Crystal & Space group & Case & Theory & Result \\
\hline
Ba2NbTiO6 & P4/mmm & +6.75% shear strain between [100] and [001] & PBEsol & electronic DOS in a window of about ±0.2 eV centered on the Fermi energy 0.218 states/eV per atom; strain energy 18.93 meV/atom; shear component of the stress tensor 6.949 GPa \\
Ir$_{2}$NbMoO$_{8}$ & Pm & - & PBE & volume per atom 11 Å³/atom \\